aqueous cleavage of the Si-P bond of SiF3-PH2 (a cluster model of phosphorus-doped silicon) by HF, 3 additional explicit water molecules, 1 M etchant, associative mechanism by PBE0-D3(BJ)/SMD//B3LYP-D4 (remark: this method missed its lab check) → Gibbs free energy of the third intermediate (adduct) relative to the separated reactants at 25 °C -55.2 kJ/mol, Gibbs free energy of TS4 (Si–P cleavage and H transfer) relative to the separated reactants at 25 °C -36.1 kJ/mol, Gibbs free energy of the product complex relative to the separated reactants at 25 °C -66.9 kJ/mol